Ge–P–Se glass (30 at.% Ge, 10 at.% P and 60 at.% Se)
functional: r2SCAN+rVV10
remark: a learned potential made the glass; this method failed its lab check; its conductivities tend to be low
kAF (T = 300 K): 0.155 W/m·K
300 K thermal diffusivity: 0.118 mm²/s

Ag0.13Ge0.19Sb0.38Te0.3 glass
functional: r2SCAN+rVV10
remark: a learned potential made the glass; this method failed its lab check; its conductivities tend to be low
kAF (T = 300 K): 0.169 W/m·K
300 K thermal diffusivity: 0.124 mm²/s

amorphous B59H41 at 1.820 g/cm³
functional: r2SCAN+rVV10
remark: a learned potential made the glass; the glass is under strong stress; this method failed its lab check; its conductivities tend to be low
kAF (T = 300 K): 0.766 W/m·K
300 K thermal diffusivity: 0.321 mm²/s

Ge0.13Sb0.46Se0.41 glass
functional: r2SCAN+rVV10
remark: a learned potential made the glass; this method failed its lab check; its conductivities tend to be low
kAF (T = 300 K): 0.152 W/m·K
300 K thermal diffusivity: 0.115 mm²/s

Si–B–C glass (21 at.% Si, 35 at.% B and 44 at.% C, mass density 2.629 g cm⁻³)
functional: r2SCAN+rVV10
remark: a learned potential made the glass; this method failed its lab check; its conductivities tend to be low
kAF (T = 300 K): 1.51 W/m·K
300 K thermal diffusivity: 0.680 mm²/s

Hf0.67Mg0.33O1.67 glass
functional: r2SCAN+rVV10
remark: a learned potential made the glass; this method failed its lab check; its conductivities tend to be low
kAF (T = 300 K): 0.844 W/m·K
300 K thermal diffusivity: 0.324 mm²/s

In0.5Al0.27Sn0.23O1.61 glass
functional: r2SCAN+rVV10
remark: a learned potential made the glass; this method failed its lab check; its conductivities tend to be low
kAF (T = 300 K): 0.779 W/m·K
300 K thermal diffusivity: 0.316 mm²/s

amorphous Sb13As6Ge6Se75
functional: r2SCAN+rVV10
remark: a learned potential made the glass; this method failed its lab check; its conductivities tend to be low
kAF (T = 300 K): 0.140 W/m·K
300 K thermal diffusivity: 0.107 mm²/s